Calculated properties

1. clean p(2×2)-reconstructed Ge(100) surface with buckled dimers, etch step (*Ge)2(*GeBr)GeBr → the surface without it + GeBr2(g) (GeBr2 leaving, with its neighbour's Br; once the site has reacted with 1 Br2), 1.28 nm² surface cell: r2SCAN+rVV10 (remark: the saddle covers only part of the step) Ge-Br distance at the transition state (a bond that the reaction forms) 3.24 Å, Ge-Br distance at the transition state (a bond that the reaction breaks) 3.19 Å, Ge-Ge distance at the transition state (a bond that the reaction breaks, shortest of 3) 2.43 Å, Ge-Ge distance at the transition state (a bond that the reaction breaks, longest of 3) 2.52 Å, lower bound on the transition state's imaginary frequency 86 cm-1